Task: estimate the MACE-MPA-0 (machine-learned potential) result for trigonal RbHgBiBr6 (space group P312, #149).
Answer: atomic volume 42.2 Å³/atom